Calculated properties

amorphous Si3N4 with 4.3 NH2 and 4.3 NH per nm², reaction [C9H21NO3Si]H* + Ru(EtCp)2 → [C9H21NO3Si]Ru(EtCp)* + EtCpH (Ru(EtCp)2 = bis(ethylcyclopentadienyl)ruthenium) at a full inhibitor layer of (3-aminopropyl)triethoxysilane (bound by APTES → SiC9H22NO3* + H*; 1.7 per nm²), 1.16 nm² cell; r2SCAN+rVV10 (remark: a spectator ligand has slipped on or left its metal; an unconfirmed saddle; one patch of a glass that a learned potential made; the reference layer relaxed to a lower form; the slab has a lower form); q_B(reacting N, TS) from Bader charge analysis: -1.60 e; q_B(reacting H, TS) from Bader charge analysis: 0.03 e; q_B(reacting Ru, TS) from Bader charge analysis: 0.84 e; q_B(reacting C, TS) from Bader charge analysis: -0.13 e
aminated monoclinic HfO2(001), with 3.8 bridging NH2 and 3.8 bridging OH per nm², reaction N-H* + RuO4 → N-RuO3(OH)* (with one of the surface's N pulled off it and onto the Ru in the product's settled form), 1.06 nm² cell; r2SCAN+rVV10 (remark: the slab has a lower form); q_B(reacting N, TS) from Bader charge analysis: -1.00 e; q_B(reacting H, TS) from Bader charge analysis: 0.54 e; q_B(reacting Ru, TS) from Bader charge analysis: 2.23 e; q_B(reacting O, TS) from Bader charge analysis: -0.81 e
TiN(111) surface with 1 ML of NH at the lattice positions of the next N layer, reaction Ru(tmm)(CO)3 → Ru(tmm)(CO)2* + CO (Ru(tmm)(CO)3 = tricarbonyl(trimethylenemethane)ruthenium), 0.93 nm² supercell; r2SCAN+rVV10; q_B(reacting N, TS) from Bader charge analysis: -1.46 e; q_B(reacting H, TS) from Bader charge analysis: 0.38 e; q_B(reacting Ru, TS) from Bader charge analysis: 0.75 e; q_B(reacting C, TS) from Bader charge analysis: 1.14 e